| crystal | case | functional | remark | result |
|---|---|---|---|---|
| As_Al in RhAl(110) (Al/Rh-terminated, site depth 2.2 Å) | - | rev-vdW-DF2 | this method missed its lab check on pure metals | ΔE_sub (As from AsH3(g) − 3/2 H2(g), Al to Al(s)) 1.20 eV; segregation energy E_seg with respect to the same type of site at a depth of 4.3 Å (negative if this site is favoured) -0.57 eV |
| gallium phosphide | As_Ga center, with 1 × 10²⁰ cm⁻³ of charge-neutral defects | HSE06 (partly with r2SCAN force constants) + T-matrix and Boltzmann transport | the same calculation in r2SCAN missed its lab check; from a small supercell, whose images affect the defect strongly; the force constants are rough | average phonon-defect scattering rate at 0.5 THz due to force-constant changes only 0.30 ns⁻¹; average phonon-defect scattering rate at 1 THz due to force-constant changes only 7.5 ns⁻¹; average phonon-defect scattering rate at 1.5 THz due to force-constant changes only 110 ns⁻¹; average phonon-defect scattering rate at 2 THz due to force-constant changes only 300 ns⁻¹; average phonon-defect scattering rate at 3 THz due to force-constant changes only 74 ns⁻¹ |